With PBEsol, we obtain for a nanosheet of GeS (uniaxially strained in-plane by +1.6%, normal to a shortest lattice vector, remaining dimensions unchanged) a mean distance to the nearest neighbour of 2.376 Å, a height between the outermost atoms of 2.423 Å, a shortest distance from Ge to its first shell of neighbours of 2.376 Å and a longest distance from Ge to its first shell of neighbours of 2.506 Å.